ScAlN2 in Pm, Si_{N} (site 3 of 6), substituted fraction x = 1/12
functional: AM05
calculated energy gap between occupied and unoccupied states: 0.000 eV

SiSn in P3m1, P substituting for Sn (site 1 of 4), 1 in 16
functional: optB88-vdW
remark: doubtful: the moment doesn't fit the electron count, so bands are partly filled on this k-mesh
calculated energy gap between occupied and unoccupied states: 0.000 eV

Fe3Al2Si3 in P-1, Tl_{Al} (15-fold site), substituted fraction x = 1/8
functional: GGA-PBEsol
calculated energy gap between occupied and unoccupied states: 0.175 eV

Ga3AlP3Sb in P3m1
functional: GGA-PBEsol
calculated energy gap between occupied and unoccupied states: 0.000 eV

AgInSe2 in R-3m, Ta_{Ag}, substituted fraction x = 1/13
functional: r²SCAN+D3(BJ)-ATM
calculated energy gap between occupied and unoccupied states: 0.000 eV

Cs2Li3Br5 in C2/m, Te_{Br} (4-fold site), substituted fraction x = 1/15
functional: CAM-B3LYP
calculated energy gap between occupied and unoccupied states: 4.553 eV
total spin magnetic moment of the cell: 1 Bohr magnetons
maximum spin magnetic moment on a single atom: 0.553 Bohr magnetons

SnGe8Si3 in Cm, neutral Si vacancy (next to 3 Ge and 1 Si), 24-atom cell
functional: HSE
remark: doubtful: a label or description may not fit the structure that was computed
calculated energy gap between occupied and unoccupied states: 0.000 eV

WO3 in P-421m, Zn_{W}, substituted fraction x = 1/8
functional: optB88-vdW
calculated energy gap between occupied and unoccupied states: 0.000 eV

InGaAl6N8 in P3m1, Si_{Al} (site 5 of 6), dopant: Si, 16.7%
functional: DSH
calculated energy gap between occupied and unoccupied states: 0.000 eV

HfGeO4 in I41/a, Ru substituting for Hf, 1 in 4
functional: vdW-DF
calculated energy gap between occupied and unoccupied states: 0.177 eV

Ba2LaRuO6 in R-3, F_{O}, substituted fraction x = 1/18
functional: HSE
remark: not the ground state
calculated energy gap between occupied and unoccupied states: 0.269 eV
total spin magnetic moment of the cell: 8 Bohr magnetons
maximum spin magnetic moment on a single atom: 2.181 Bohr magnetons

L12 Pd3Sn in Pm-3m, Au_{Sn}, dopant: Au, 12.5%
functional: HSE
calculated energy gap between occupied and unoccupied states: 0.000 eV

Y6PdNi in Pmc21, Ti_{Y} (site 2 of 4), substituted fraction x = 1/24
functional: vdW-DF
remark: doubtful: the moment doesn't fit the electron count, so bands are partly filled on this k-mesh
calculated energy gap between occupied and unoccupied states: 0.000 eV

InSb in P3m1, Si_{Sb}, substituted fraction x = 1/18
functional: GGA-PBEsol
calculated energy gap between occupied and unoccupied states: 0.000 eV

Cu2ZnGeTe4 in I-4, Ga_{Cu} (site 1 of 2), substituted fraction x = 1/10
functional: GGA-PBEsol
calculated energy gap between occupied and unoccupied states: 0.000 eV

Li2MgRuO4 in P2/m, neutral Mg_{Li} (site 1 of 2), calculated in a cell of 32 atoms
functional: CAM-B3LYP
calculated energy gap between occupied and unoccupied states: 4.117 eV
total spin magnetic moment of the cell: 7 Bohr magnetons
maximum spin magnetic moment on a single atom: 1.337 Bohr magnetons